Simulation summary

crystal	symmetry	case	functional	n-type zT_max at 900 K with κ_lat extrapolated from 300 K
AgScTe2	R3m, no. 160	temperature: 900, bands: hse06, carriers: electrons, doping: 19	derived from AMSET without the carriers' screening of phonons (r²SCAN's bands fitted to HSE06's, with spin-orbit coupling), and from the phonons' Boltzmann equation (r²SCAN)	2.15